| formula | symmetry | system | functional | result |
|---|---|---|---|---|
| Pt₃S₂Se₄ | C2/m, monoclinic | -0.8% isotropic strain within the (001) plane | PBE+D3(BJ) | unit cell dimension a 6.366 angstrom; b lattice parameter 11.03 angstrom; c-axis lattice parameter 4.883 angstrom; crystal density 9.354 g/cm³; nearest-neighbor distance averaged over all atoms 2.452 angstrom; shortest center-to-vertex distance in the S coordination polyhedron 2.405 angstrom |
| Y₅InN₆ | P2/m, monoclinic | - | DFT-PBEsol | softest optical mode frequency at q = 0 (negative if unstable) 90.50 cm^-1 |